Computed values

Cu$_2$Al$_2$SO$_3$ (Pm, monoclinic) by r²SCAN (remark: doubtful: the cell and its end members may not have kept one structure) => mixing energy relative to CuAlO$_2$ and CuAlS$_2$ in the R-3m structure 194.3 meV/atom